Computed values

In5BiSe (#164) was studied in r2SCAN+rVV10, where its ρ equals 6.87 g/cm³, its cohesive energy (E_coh) equals 2.76 eV per atom and its N(E_F) equals 0.354 per eV per atom.
CaNiPd6 (#225) was studied in r2SCAN meta-GGA, where its ρ equals 9.90 g/cm³, its formation energy ΔE_cp relative to the most competing phases equals 80 meV atom⁻¹, its cohesive energy (E_coh) equals 4.13 eV per atom and its N(E_F) equals 0.92 per eV per atom.
Nb2Te3 (#36) (spin polarization neglected) was studied in r2SCAN+rVV10, where its ρ equals 7.49 g/cm³, its cohesive energy (E_coh) equals 4.73 eV per atom and its N(E_F) equals 0.304 per eV per atom.
Within r2SCAN+rVV10, Zn2SnSb2Te (R3m) is found to have a ρ of 5.71 g/cm³, a formation energy ΔE_cp relative to the most competing phases of 48 meV atom⁻¹, a cohesive energy (E_coh) of 2.67 eV per atom and a N(E_F) of 0.08 per eV per atom.
Mg2SiO4 (magnesium orthosilicate) (#51) was studied in r2SCAN meta-GGA, where its ρ equals 3.51 g/cm³, its formation energy ΔE_cp relative to the most competing phases equals 45 meV atom⁻¹ and its cohesive energy (E_coh) equals 5.81 eV per atom. As measured, Mg2SiO4 (forsterite, Pnma) has a density of 3.22 g/cm³ (theoretical density).
Within r2SCAN meta-GGA, NiPd4Cu3 (Im-3m) is found to have a ρ of 10.59 g/cm³, a formation energy ΔE_cp relative to the most competing phases of 16 meV atom⁻¹, a cohesive energy (E_coh) of 4.17 eV per atom and a N(E_F) of 0.39 per eV per atom.
Within r2SCAN meta-GGA, Gd2Mg2O5 (P-3m1) is found to have a ρ of 6.26 g/cm³ and a cohesive energy (E_coh) of 6.15 eV per atom.
Within r2SCAN meta-GGA, YAP (yttrium orthoaluminate) is found to have a ρ of 5.35 g/cm³, a formation energy ΔE_cp relative to the most competing phases of -2 meV atom⁻¹ and a cohesive energy (E_coh) of 6.88 eV per atom. As measured, it has a density of 5.35 g/cm³ (orthorhombic, single crystal, undoped).